Formula & Functional & Remark & Result \\
\hline
gallium arsenide/Al$_{0.8125}$Ga$_{0.1875}$As$_{0.625}$P$_{0.375}$ interface (substrate: GaAs(001)) & HSE06 + SOC & - & ΔE$_{c}$ (Al$_{0.8125}$Ga$_{0.1875}$As$_{0.625}$P$_{0.375}$ relative to GaAs) 0.016 eV; ΔE$_{v}$ (GaAs relative to Al$_{0.8125}$Ga$_{0.1875}$As$_{0.625}$P$_{0.375}$) 0.601 eV; computed E$_{g}$(GaAs) 1.304 eV; computed E$_{g}$(Al$_{0.8125}$Ga$_{0.1875}$As$_{0.625}$P$_{0.375}$) 1.922 eV \\
InAs$_{1-x}$P$_{x}$ (x = 0.3125)/GaAs$_{1-x}$Sb$_{x}$ (x = 0.625) interface (substrate: GaAs$_{0.375}$Sb$_{0.625}$(001)) & HSE06 + SOC & - & ΔE$_{c}$ (GaAs$_{0.375}$Sb$_{0.625}$ relative to InAs$_{0.6875}$P$_{0.3125}$) 0.490 eV; ΔE$_{v}$ (InAs$_{0.6875}$P$_{0.3125}$ relative to GaAs$_{0.375}$Sb$_{0.625}$) -0.494 eV; computed E$_{g}$(InAs$_{0.6875}$P$_{0.3125}$) 0.620 eV; computed E$_{g}$(GaAs$_{0.375}$Sb$_{0.625}$) 0.616 eV \\
Hg$_{0.0625}$Zn$_{0.9375}$S$_{0.75}$Se$_{0.25}$/zinc sulfide interface (substrate: ZnS(001)) & HSE06 + SOC & - & ΔE$_{c}$ (ZnS relative to Hg$_{0.0625}$Zn$_{0.9375}$S$_{0.75}$Se$_{0.25}$) 0.299 eV; ΔE$_{v}$ (Hg$_{0.0625}$Zn$_{0.9375}$S$_{0.75}$Se$_{0.25}$ relative to ZnS) 0.384 eV; computed E$_{g}$(Hg$_{0.0625}$Zn$_{0.9375}$S$_{0.75}$Se$_{0.25}$) 2.705 eV; computed E$_{g}$(ZnS) 3.388 eV \\
β-Al1.25In0.5Ga0.25O3/β-Ga2O3 on β-Al1.25In0.5Ga0.25O3(001) & a dielectric-dependent hybrid + SOC & - & ΔE$_{c}$ (β-Ga$_{2}$O$_{3}$ relative to β-Al$_{1.25}$In$_{0.5}$Ga$_{0.25}$O$_{3}$) -0.435 eV; computed E$_{g}$(β-Al$_{1.25}$In$_{0.5}$Ga$_{0.25}$O$_{3}$) 5.581 eV; computed E$_{g}$(β-Ga$_{2}$O$_{3}$) 4.970 eV \\
gallium arsenide/Al$_{0.75}$Ga$_{0.25}$As$_{0.8125}$P$_{0.1875}$ interface (substrate: GaAs(001)) & HSE06 + SOC & - & ΔE$_{c}$ (Al$_{0.75}$Ga$_{0.25}$As$_{0.8125}$P$_{0.1875}$ relative to GaAs) 0.130 eV; ΔE$_{v}$ (GaAs relative to Al$_{0.75}$Ga$_{0.25}$As$_{0.8125}$P$_{0.1875}$) 0.506 eV; computed E$_{g}$(GaAs) 1.304 eV; computed E$_{g}$(Al$_{0.75}$Ga$_{0.25}$As$_{0.8125}$P$_{0.1875}$) 1.941 eV \\
germanium/GaAs$_{1-x}$P$_{x}$ (x = 0.375) interface (substrate: Ge(110)) & HSE06 + SOC & this method failed a lab check: barrier for electrons & ΔE$_{c}$ (GaAs$_{0.625}$P$_{0.375}$ relative to Ge) 0.135 eV \\
indium arsenide/AlAs$_{1-x}$Sb$_{x}$ (x = 0.75) interface (substrate: GaSb(001)) & HSE06 + SOC & - & ΔE$_{c}$ (AlAs$_{0.25}$Sb$_{0.75}$ relative to InAs) 1.219 eV; ΔE$_{v}$ (InAs relative to AlAs$_{0.25}$Sb$_{0.75}$) -0.101 eV; computed E$_{g}$(InAs) 0.263 eV; computed E$_{g}$(AlAs$_{0.25}$Sb$_{0.75}$) 1.380 eV \\
In0.75Ga0.25As/In0.375Ga0.625As on InP(001) & HSE06 + SOC & - & ΔE$_{c}$ (In$_{0.375}$Ga$_{0.625}$As relative to In$_{0.75}$Ga$_{0.25}$As) 0.133 eV; ΔE$_{v}$ (In$_{0.75}$Ga$_{0.25}$As relative to In$_{0.375}$Ga$_{0.625}$As) 0.021 eV; computed E$_{g}$(In$_{0.75}$Ga$_{0.25}$As) 0.448 eV; computed E$_{g}$(In$_{0.375}$Ga$_{0.625}$As) 0.602 eV \\
KTa$_{x}$Nb$_{1-x}$O$_{3}$ (x = 0.5)/strontium stannate interface (substrate: LaScO$_{3}$(001)) & a dielectric-dependent hybrid + SOC & this method failed a lab check: barrier for electrons & ΔE$_{c}$ (SrSnO$_{3}$ relative to KTa$_{0.5}$Nb$_{0.5}$O$_{3}$) 0.450 eV \\
lead metastannate/Sr$_{x}$Pb$_{1-x}$SnO$_{3}$ (x = 0.5) interface (substrate: PbSnO$_{3}$(001)) & a dielectric-dependent hybrid + SOC & this method failed a lab check: barrier for electrons & ΔE$_{c}$ (Sr$_{0.5}$Pb$_{0.5}$SnO$_{3}$ relative to PbSnO$_{3}$) 0.114 eV \\
LaSc$_{x}$Lu$_{1-x}$O$_{3}$ (x = 0.25)/LaAl$_{x}$In$_{1-x}$O$_{3}$ (x = 0.25) interface (substrate: LaSc$_{0.25}$Lu$_{0.75}$O$_{3}$(001)) & a dielectric-dependent hybrid + SOC & this method failed a lab check: barrier for electrons & ΔE$_{c}$ (LaAl$_{0.25}$In$_{0.75}$O$_{3}$ relative to LaSc$_{0.25}$Lu$_{0.75}$O$_{3}$) -1.477 eV \\
AlAs$_{1-x}$Sb$_{x}$ (x = 0.875)/In$_{0.125}$Al$_{0.8125}$Ga$_{0.0625}$As interface (substrate: InP(001)) & HSE06 + SOC & - & ΔE$_{c}$ (In$_{0.125}$Al$_{0.8125}$Ga$_{0.0625}$As relative to AlAs$_{0.125}$Sb$_{0.875}$) -0.184 eV; ΔE$_{v}$ (AlAs$_{0.125}$Sb$_{0.875}$ relative to In$_{0.125}$Al$_{0.8125}$Ga$_{0.0625}$As) 0.684 eV; computed E$_{g}$(AlAs$_{0.125}$Sb$_{0.875}$) 1.176 eV; computed E$_{g}$(In$_{0.125}$Al$_{0.8125}$Ga$_{0.0625}$As) 1.677 eV \\